First-principles data

DFT-r2SCAN predicts that ZnPb (Pm-3m) (remark: doubtful) has a density of states within about 0.4 eV of the Fermi level of 0.433 states/eV per atom.
DFT-PBE gives TaWAs2 (Pmm2) a density of states within about 0.4 eV of the Fermi level of 0.399 states/eV per atom.
DFT-PBEsol gives IrCoSi4 (R-3m) a density of states within about 0.4 eV of the Fermi level of 0.339 states/eV per atom.
DFT-PBE gives a neutral H interstitial (H_i) in MnP-type tungsten phosphide (Pnma) (32 atoms per supercell) a density of states within about 0.4 eV of the Fermi level of 0.473 states/eV per atom.
DFT-PBE gives substitutional Hf on the Ti site (Hf_Ti) in rocksalt titanium carbide (Fm-3m) (1 out of 16) a density of states within about 0.4 eV of the Fermi level of 0.157 states/eV per atom.
r2SCAN+rVV10 gives Hf6O (P-31c) a density of states within about 0.4 eV of the Fermi level of 0.515 states/eV per atom.
DFT (LDA) gives AlV3 (Fm-3m) a density of states within about 0.4 eV of the Fermi level of 1.145 states/eV per atom.
DFT-PBEsol predicts that neutral Li on the In site (Li_In) in LiInTa2N4 (I-4m2) (32 atoms per supercell) has a density of states within about 0.4 eV of the Fermi level of 0.233 states/eV per atom.